First-principles data

Calculations on the (100) surface of BaMg2As2 in I4/mmm (17.2 Å film) with HISS+SOC yield an EA of 3.16 eV.

With r²SCAN, we obtain for the (11-20) surface plane of As1 Br6 K1 Li2 in R-3 (slab thickness = 13.4 Å) an EA of 3.98 eV.

With r2SCAN+D4+SOC, we obtain for the (110) surface of RaF2 in Fm-3m (9.0 Å film) an EA of 0.58 eV.

With LDA, we obtain for a slab cut parallel to the (100) plane of Al$_2$BP$_3$ (≈7-Å-thick layer, indices in the ordered crystal's lattice basis) an EA of 4.92 eV.

With r²SCAN, we obtain for the (001) facet of TlFeBr$_3$ in Pnma, #62 (slab thickness = 15.1 Å) an EA of 3.86 eV.

Calculations on the (100) facet of SrCl$_4$ in P$\bar{1}$, #2 (slab thickness = 5.1 Å) with PBEsol+D3(BJ) yield an EA of 4.93 eV.

Calculations on the (001) facet of LiCaAs in Pnma, #62 (slab thickness = 15.7 Å) with GGA-PBEsol yield an EA of 1.81 eV.

Calculations on the (001) surface of CuNiSbS3 in P212121 (12.1 Å film) with r2SCAN+rVV10 yield an EA of 4.60 eV.

With r2SCAN+D3(BJ), we obtain for a sheet of As in P-3m1 (4 layers) an EA of 4.31 eV.

With HISS, we obtain for the (11$\bar{2}$0) facet of Ga$_2$Al$_2$NP$_3$ in R3m, #160 (slab thickness = 5.5 Å) an EA of 4.42 eV.

Calculations on a two-dimensional (2D) nanosheet of WSTe in R3m, #160 (number of layers: 4) with rVV10 (remark: doubtful) yield an EA of 3.33 eV.

With r²SCAN, we obtain for the (11$\bar{2}$0) facet of ordered Cd$_{0.6}$Hg$_{0.2}$Zn$_{0.2}$S in R3m, #160 (slab thickness = 6.1 Å) an EA of 4.10 eV.